Calculated properties

BeNaAgSiSe4 (C2) by SOGGA (remark: doubtful: it includes the strain energy of another functional's geometry) -> energy relative to the I$\bar{4}$ ordering with 100% unlike pairs 30.10 meV per atom
tetragonal KGaGeO$_{4}$ (I$\bar{4}$), I-4 order with 33% unlike pairs by PBEsol -> energy relative to the I$\bar{4}$ ordering with 100% unlike pairs 63.08 meV per atom
tetragonal CaAgAsS$_{4}$ (I$\bar{4}$), I-4 order with 78% unlike pairs by PET-MAD-S 1.6 (machine-learned potential) (remark: doubtful: the cells may differ in a second way, such as a distortion that only some of them made, so their differences needn't come from the stated change) -> energy relative to the I$\bar{4}$ ordering with 100% unlike pairs -19.89 meV per atom
monoclinic NaAlSiO$_{4}$ (C2) by r2SCANh (remark: doubtful: it includes the strain energy of another functional's geometry) -> energy relative to the I$\bar{4}$ ordering with 100% unlike pairs 41.11 meV per atom